Calculated properties

YMoSe3 in P3m1; LDA; magnetic moment: 0.04 μB per atom
CuNi, slab cut parallel to the (100) plane, ~8 Å slab cut parallel to {111} of the cubic parent structure, with Pd occupying the outermost Cu sites; WC (remark: doubtful); magnetic moment: 0.30 μB per atom
Fe₃InO₄Cl₄, 2D sheet; RPBE (remark: not the ground state); magnetic moment: 1.17 μB per atom
Fe2NiSe3 in P21/m, sheet, 1 layer; rev-vdW-DF2; magnetic moment: 0.00 μB per atom
gadolinium scandate (GdScO₃) in Pnma; RPBE+U; magnetic moment: 1.40 μB per atom
(110)-oriented NiCoBeGe surface in F4̄3m, film 3.9 angstroms in thickness; PBEsol; magnetic moment: 0.00 μB per atom
CdNiSe2 in R3m; PBE; magnetic moment: 0.25 μB per atom
(110)-oriented full-Heusler InCo₂Fe surface, film 4.2 angstroms in thickness; PBEsol; magnetic moment: 1.37 μB per atom
(110)-oriented Al₂CoMn surface in P4/mmm, film 7.9 angstroms in thickness; r2SCAN; magnetic moment: 0.94 μB per atom
cobalt (Co), slab cut parallel to the (111) plane, ca. 8 Å thick, outermost cobalt exchanged for nickel; PBE; magnetic moment: 1.18 μB per atom
Fe2O3 in R-3c; HSEsol; magnetic moment: 0.40 μB per atom; vs observed: saturation moment per atom = 0.002 μB (α (hematite), in a saturating field, along perpendicular to [111], weak ferromagnetic moment of canted antiferromagnet)
(001)-oriented GaMo₄S₈ surface in F4̄3m, film 14.5 angstroms in thickness; LDA; magnetic moment: 0.00 μB per atom